Simulation summary

Task: estimate the r²SCAN+rVV10 result for the (001) MgHgSnSe₄ surface (#82).
Answer: specific surface energy 0.40 J/m^2

Task: estimate the r²SCAN result for Sc₃Sb₂Te (#164).
Answer: ΔEf -1.21 eV per atom

Task: estimate the r²SCAN+rVV10, with faces that a learned potential relaxed and DFT didn't result for Cu2HgGeTe2S2 (C2).
Answer: formation energy of a 5 nm nanoparticle from MLIP-relaxed slabs (no DFT relaxation) -0.138 eV per atom

Task: estimate the r²SCAN+U result for BaSr₁₁Co₆Si₁₂O₄₂ (#1).
Answer: V/N 14.0 Å³/atom

Q: What does r²SCAN give for SrIn2As2 (P63/mmc)?
A: The V/N is 28.5 Å³/atom.

Task: estimate the r²SCAN result for Sc6Mg3O (R-3m) (remark: the magnetic order is undecided).
Answer: max. atomic moment 0.30 μB, μ_0M_s 0.24 T, absolute spin polarisation at the Fermi level 14 % and energy advantage of parallel spin alignment over the best alternative arrangement 4 meV per magnetic atom

Task: estimate the HSE06 result for SrLa₂O₄ (#227).
Answer: magnetization M 0.00 μB per atom

Task: estimate the r²SCAN+rVV10 result for monoclinic aluminum niobate.
Answer: electron density-of-states effective mass 3.30 m₀, hole density-of-states effective mass 6.26 m₀, closest approach in energy of the next band to the lowest conduction band in the vicinity of the CBM 0.35 eV, lightest principal electron mass 0.69 m₀, energy separation between the CBM and the opposite-spin conduction band edge 0.00 eV and energy separation to the next conduction band at the CBM 0.51 eV

Q: What does DD-RSH-CAM with spin-orbit coupling give for BaCdPF (#129)?
A: The computed DD-RSH-CAM minimum direct gap minus fundamental gap is 0.00 eV.

Task: estimate the r²SCAN+rVV10 result for the (20-1) surface of AlTeI (P21/c).
Answer: specific surface energy 0.19 J/m^2

Task: estimate the r²SCAN+rVV10 result for the (100) MgZn₂S₃ surface (#43).
Answer: valence band maximum below the vacuum level 6.44 eV

Q: What does r²SCAN give for the (110) BaSrMgWO₆ surface (#216)?
A: The valence band maximum below the vacuum level is 5.84 eV.

Task: estimate the r²SCAN+rVV10 result for the (001) surface of TlBiP2S6 (P21).
Answer: specific surface energy 0.28 J/m^2

Task: estimate the r²SCAN result for the (110) monoclinic hafnium molybdate surface (#15).
Answer: H adsorption energy at an anion site -0.22 eV

Task: estimate the HSE06 result for diphosphorus triselenide (#14).
Answer: computed VBM–CBM gap 2.48 eV

Task: estimate the r²SCAN result for RbPrO₂ (#166).
Answer: V/N 19.3 Å³/atom

Task: estimate the r²SCAN+rVV10 result for diamond-cubic Ge (Fd-3m).
Answer: shear modulus 55 GPa and tensile modulus 133 GPa
In the lab, it shows a shear modulus of 54.8 GPa and a Young's modulus of 136 GPa (diamond, isotropic polycrystal average).

Task: estimate the r²SCAN+rVV10 result for Sc3BiO (Pm-3m) (remark: the magnetic order is undecided).
Answer: magnetization M 0.41 μB per atom

Task: estimate the r²SCAN result for Y₃GaS₆ (#36).
Answer: ΔEf -2.02 eV per atom

Task: estimate the r²SCAN+rVV10 result for Ni₁₁Ge₂Te₄ (#99).
Answer: V/N 15.1 Å³/atom

Q: What does r²SCANh give for Ga₂₄HfGe₅O₄₈ (#10)?
A: The ΔEf is -2.11 eV per atom.

Task: estimate the RPBE result for Pd₁₂Cu₆Sb (#148).
Answer: CO adsorption energy (RPBE) -1.57 eV

Task: estimate the r²SCAN+U result for Pb₃ZrTi₂O₉ (#25).
Answer: bulk modulus B0 92 GPa

Task: estimate the r²SCAN result for the (001) Ta₅Pd₂ surface (#139).
Answer: WF 4.41 eV